We ran ωB97M-V/SMD//B3LYP-D4 on the aqueous reaction H15FSi10 (SMILES F[SiH]1[SiH]2[SiH2][SiH]3[SiH2][SiH]([SiH2]2)[SiH2][SiH]1[SiH2]3) + H2O → H17FOSi10 (SMILES O[SiH](F)[SiH]1[SiH2][SiH]2[SiH2][SiH2][SiH2][SiH]([SiH2]2)[SiH2]1) (1 M undissociated species in pure water, implicit solvent only) (remark: checked against only a few measurements) and found that its Gibbs free energy of reaction at 25 °C is -62.8 kJ mol⁻¹ and its electronic reaction energy is -86.9 kJ mol⁻¹.

We ran PBE0-D3(BJ)/SMD//B3LYP-D4 on the aqueous reaction HF + InCl2(AsH2)(H2O) → AsH3 + InFCl2(H2O) (undissociated molecules at 1 mol/L in pure water, no explicit solvent) (remark: checked against only a few measurements; the continuum hydrates HF too weakly) and found that its Gibbs free energy of reaction at 25 °C is 27.5 kJ mol⁻¹.

When the reaction of H2O with SiH(GeH3)3 in water to give Si(OH)(GeH3)3 and H2 (1 M undissociated species in pure water, implicit solvent only) is calculated with LC-ωPBE-D3(BJ)/SMD//B3LYP-D4 (remark: checked against only a few measurements), the Gibbs free energy of reaction at 25 °C is -35.0 kJ mol⁻¹.

We ran ωB97M-V/SMD//B3LYP-D4 on the aqueous reaction H2O2 + Si(OH)3(OSiH3) → Si(OH)3(OOH) + SiH3(OH) (undissociated molecules at 1 mol/L in pure water, no explicit solvent) (remark: checked against only a few measurements) and found that its Gibbs free energy of reaction at 25 °C is 28.5 kJ mol⁻¹ and its electronic reaction energy is 32.0 kJ mol⁻¹.

We ran ωB97M-V/C-PCM//B3LYP-D4 on the reaction of HF with Si(GeH3)2(OSiH3)2 in water to give SiF(GeH3)(OSiH3)2 and GeH4 (1 M undissociated species in pure water, implicit solvent only) (remark: checked against only a few measurements) and found that its Gibbs free energy of reaction at 25 °C is -146.0 kJ mol⁻¹.

We ran LC-ωPBE-D3(BJ)/SMD//B3LYP-D4 on the aqueous reaction Si(NH2)3(N(SiH3)2) + H2SO4 → Si(NH2)3(OS(O)2(OH)) + SiH3(NHSiH3) (undissociated molecules at 1 mol/L in pure water, no explicit solvent) (remark: checked against only a few measurements) and found that its Gibbs free energy of reaction at 25 °C is -120.1 kJ mol⁻¹.

We ran DLPNO-CCSD(T)/CBS//B3LYP-D4 plus ωB97M-V/SMD solvation on the aqueous reaction CH3C(O)OOH + H16OSi10 (SMILES O[SiH]1[SiH]2[SiH2][SiH]3[SiH2][SiH]([SiH2]2)[SiH2][SiH]1[SiH2]3) → CH3COOH + H16O2Si10 (SMILES O[SiH]1O[SiH]2[SiH2][SiH]3[SiH2][SiH]([SiH2]2)[SiH2][SiH]1[SiH2]3) (1 M undissociated species in pure water, implicit solvent only) (remark: checked against only a few measurements) and found that its Gibbs free energy of reaction at 25 °C is -504.8 kJ mol⁻¹.

When the aqueous reaction H3PO4 + Zn(OH)(OSn(OH)3)(H2O)2 → Sn(OH)3(OP(O)(OH)2) + Zn(OH)2(H2O)2 (1 M undissociated species in pure water, implicit solvent only) is calculated with PBE0-D3(BJ)/SMD//B3LYP-D4 (remark: checked against only a few measurements), the Gibbs free energy of reaction at 25 °C is -3.6 kJ mol⁻¹.

When the aqueous reaction HF + Si(OH)3(OAs(OH)2) → As(OH)3 + SiF(OH)3 (undissociated molecules at 1 mol/L in pure water, no explicit solvent) is calculated with r2SCAN-D4/SMD//B3LYP-D4 (remark: checked against only a few measurements; the continuum hydrates HF too weakly), the Gibbs free energy of reaction at 25 °C is -45.8 kJ mol⁻¹.

We ran r2SCAN-D4/SMD//B3LYP-D4 on H3PO4 + Si(OSiH3)3(NHSiH3) → SiH3(NH2) + Si(OSiH3)3(OP(O)(OH)2) in aqueous solution (1 M undissociated species in pure water, implicit solvent only) (remark: checked against only a few measurements) and found that its Gibbs free energy of reaction at 25 °C is -27.9 kJ mol⁻¹.

We ran r2SCAN-D4/SMD//B3LYP-D4 on the reaction of HF with GeHF2(GeH3) in water to give GeF3(GeH3) and H2 (1 M undissociated species in pure water, implicit solvent only) (remark: checked against only a few measurements; the continuum hydrates HF too weakly) and found that its Gibbs free energy of reaction at 25 °C is -55.5 kJ mol⁻¹.

When the reaction of CH3C(O)OOH with SiHF2(SiH3) in water to give CH3COOH and SiHF2(OSiH3) (1 M undissociated species in pure water, implicit solvent only) is calculated with DLPNO-CCSD(T)/CBS//B3LYP-D4 plus ωB97M-V/SMD solvation (remark: checked against only a few measurements), the Gibbs free energy of reaction at 25 °C is -564.6 kJ mol⁻¹.